Computed values

Formula	System	Theory	Remark	Length of the shortest bond from chlorine to surface copper [Å]	Longest Cl–Cu(surf) bond length [Å]	Height above the topmost non-hydrogen atom of the adsorbate-free surface [Å]
clean Cu(111)	Cl atom (bonded to 3 Cu of the surface; one of 2 alike) of the adsorbed product of the step SiH2Cl* → SiH2* + Cl* (earlier: SiH2Cl2 dissociates at its bond to Cl), 1.14 nm⁻² coverage	r2SCAN+rVV10	the product may have lower forms	2.32	2.41	1.9